[r2SCAN] monoclinic Ti₅NbC₅ in C2/m: L* value = 73, CIELAB a* (+ red, − green) = 3, CIELAB b* (+ yellow, − blue) = 2, CIELAB chroma C* = 4
[r2SCAN] orthorhombic BaNb₂O₄ in Pbcm: conduction-band density-of-states effective mass = 4.5 m_0, effective density of states at the conduction band edge at 300 K = 2.4e+20 cm⁻³, splitting between the lowest and second-lowest conduction bands = 0.00 eV, hole effective mass mp* = 0.61 m_0, effective hole mass for density of states calculations = 0.58 m_0, effective valence band density of states (300 K) = 1.1e+19 cm⁻³
[r2SCAN] Sr3ZnO4 in Cmmm: CBM effective mass = 0.35 m_0
[r2SCAN shifted to the HSE06 gap] alpha′-calcium tetrahydroborate: refractive index at 589 nm (E ⊥ c) = 1.61, index of refraction along c at a wavelength of 589 nm = 1.62